DFT (r2SCAN) gives Sc2MoO6 in P42/mnm a mean atomic volume of 11.7 Å^3/atom.
r2SCAN+rVV10 predicts that triclinic Na₆Zn(SO₄)₄·2H₂O(001) surface in P-1, #2 has a specific surface energy of 0.42 J/m^2.
DFT (r2SCAN) predicts that monoclinic Sc₃YO in P2₁/c, #14 has a maximum local magnetic moment of 0.19 μB, a saturation magnetization of 0.00 T, a magnitude of the spin polarization at the Fermi level of 0.00 % and an energy of the lowest non-ferromagnetic order relative to the ferromagnetic state of -7 meV per magnetic atom.
DFT (r2SCAN) gives Tb2TeS in R3m a formation energy from the elements of -1.96 eV per atom.
hybrid DFT (HSE06) predicts that monoclinic ZnBa₂Si₂O₇ in C2/c, #15 has a calculated VBM–CBM gap of 5.92 eV.
DFT (r2SCAN) predicts that Cd3Ga2Se6 in R3 has a formation energy from the elements of -0.71 eV per atom.
r2SCAN+rVV10 predicts that trigonal Ge₃Te₂Se in P-3m1, #164 has a total magnetic moment per atom of 0.00 Bohr magnetons per atom.
r2SCAN+rVV10 gives orthorhombic disilicon dinitride oxide in Cmc2₁, #36 a total magnetic moment per atom of 0.00 Bohr magnetons per atom.
PBEsol+DMFT at 600 K with a fixed double counting, paramagnetic gives Co3Ga2Ge2 in Immm a PM-state E_gap (DMFT) of 0.0 eV, a m*/m_band (DMFT) of 1.44, a DMFT electronic specific heat coefficient per formula unit of 13.0 mJ/(mol K²), a largest single-axis instantaneous local moment from dynamical mean-field theory of 1.38 μB and a max. long-lived local moment m_z (DMFT, PM phase) of 0.24 μB.
DFT (r2SCAN) gives monoclinic Ru₂O₅(20-1) surface in C2/c, #15 a vacuum work function of 6.49 eV.
DFT (r2SCAN) predicts that sulvanite copper niobium sulfide in P-43m, #215 has a volumetric mass density of 4.14 g/cm^3, an energy relative to competing phases of -59 meV per atom and an atomisation energy per atom of 4.46 eV per atom.
DFT (r2SCAN) gives orthorhombic Cu₃BiS₄(010) surface in Pmn2₁, #31 a specific surface energy of 0.29 J/m^2.
DFT (r2SCAN) gives ZrTiCo2 in Fm-3m a formation energy from the elements of -0.32 eV per atom.
r2SCAN+rVV10 predicts that vacancy-ordered double perovskite cesium tellurium chloride in Fm-3m, #225 has a total magnetic moment per atom of 0.00 Bohr magnetons per atom.
the RPA on the bulk modulus (on r2SCAN's orbitals) gives Zr3GaO in Cmcm a bulk modulus in the random-phase approximation of 155 GPa.
r2SCAN+U predicts that betaII-lithium manganese silicate has a calculated VBM–CBM gap of 3.94 eV.